DFT results

Crystal, Space group, Functional, Volume [Å^3/atom]
Ba3Sn13, Amm2, r2SCAN, 31.9
Ca4In3Mg, R-3m, r2SCAN, 28.7